CoPd3Sn4 (P-3m1), on the lattice of CoCu3Sn4 by GGA-PBEsol → density of states N(E) averaged over approximately E_F ± 0.2 eV 0.457 states/eV per atom, G_VRH 49.52 GPa, VRH Young's modulus 135.7 GPa, C11 204.4 GPa, C12 159.6 GPa, C13 129.9 GPa
ScHf4Fe5 (P4/mmm), on the lattice of ScTa4Fe5 by WC → calculated bandgap energy 0.00 eV
Pb2MgSSe2 (#107) by GGA-PBEsol (remark: doubtful) → electron effective mass 0.22 mₑ
SrY2S4 (P2/m) by HSE06 → avg. 1NN shell distance (S site) 2.831 Å
Cs2RbNbOF5 (#107) by LDA → density of states N(E) averaged over approximately E_F ± 0.2 eV 0.536 states/eV per atom
CsNpAgS3 (Cmcm), +3.6% biaxial strain in the (001) plane by LDA → net spin moment 0.50 μ_B/atom
La12Zn3Al (P4/mmm) by LDA → density of states N(E) averaged over approximately E_F ± 0.4 eV 1.187 states/eV per atom
Ta7VAu4 (#107) by PET-OMat-S (machine-learned potential) (remark: without LO-TO splitting) → highest phonon wavenumber at q = 0 (without LO–TO splitting) 234 1/cm